Calculated properties

GeAs2Te4 (R-3m) / r2SCAN+rVV10 with independent particles and r2SCAN+rVV10's gap, where absorption reaches 1 per μm (remark: by direct transitions alone, 0.23 eV above the indirect gap) / photon energy at α = 1 × 10⁴ cm⁻¹: 0.48 eV
Li2RbSb (Pmmn, no. 59), gap: own, wavelength: 589, thickness: 500 / r2SCAN with independent particles and r2SCAN's gap, where absorption reaches 1 per μm / photon energy at α = 1 × 10⁴ cm⁻¹: 1.76 eV